Simulation summary

Calculations on a two-dimensional crystal of MoSeTe with PET-OMat-S (machine-learned potential) yield an in-plane ⟨Y_2D⟩ of 81.66 N/m.

Calculations on a two-dimensional crystal of cadmium fluoride (CdF2) with PET-MAD-S 1.6 (machine-learned potential) yield an in-plane ⟨Y_2D⟩ of 38.13 N/m.

Calculations on a two-dimensional crystal of bismuth tellurochloride (BiTeCl) with r²SCAN yield an in-plane ⟨Y_2D⟩ of 30.61 N/m.

Calculations on a sheet of MoSSe with Stillinger-Weber (force field) yield an in-plane ⟨Y_2D⟩ of 96.59 N/m.